Calculated properties

crystal  case  theory  remark  result
amorphous Ga-Zn oxide (Ga:Zn = 2:1)  Ga atom (bonded to 4 O at 1.81 to 1.87 Å) (the highest in coupling of 4 such), defect-free, quenched sample 6  LAK on r²SCAN geometries  such values missed their lab check; a learned potential made the glass  gallium-71 quadrupolar coupling C_Q -13.1 MHz
amorphous In-Ga oxide (In:Ga = 1:2)  Ga atom (bonded to 5 O; to 4 O without the defect; 2.37 Å from the defect) at an O vacancy (charge +2; the missing O was bonded to 1 In and 2 Ga; nearest metals In at 2.1 Å, Ga at 2.2 Å, Ga at 2.4 Å, Ga at 3.0 Å and Ga at 3.7 Å)  HSE06 on r²SCAN geometries  such values missed their lab check; a learned potential made the glass; includes a lasting rearrangement of the glass; the sign means little, as η is near 1  gallium-71 quadrupolar coupling C_Q 26.8 MHz
amorphous Ga-Zn oxide (Ga:Zn = 1:1)  Ga atom (bonded to 4 O; 2.93 Å from the defect) at an O vacancy (charge 0; the missing O was bonded to 2 Ga and 1 Zn; nearest metals Ga at 1.7 Å, Zn at 1.9 Å, Ga at 2.9 Å, Ga at 3.0 Å and Ga at 3.6 Å)  r2SCAN  such values missed their lab check; a learned potential made the glass; includes a lasting rearrangement of the glass  gallium-71 quadrupolar coupling C_Q 16.0 MHz; asymmetry parameter η of the electric field gradient tensor 0.26
amorphous In-Ga-Zn oxide (In:Ga:Zn = 1:4:1)  Ga atom (bonded to 5 O; 3.73 Å from the defect) at interstitial H (charge -1; as H on metal; nearest metals Ga at 1.6 Å, Zn at 2.7 Å, Ga at 3.1 Å, Ga at 3.2 Å and Zn at 3.3 Å)  r2SCAN  such values missed their lab check; a learned potential made the glass; usually not the lowest form at this charge  gallium-71 quadrupolar coupling C_Q 16.2 MHz; asymmetry parameter η of the electric field gradient tensor 0.25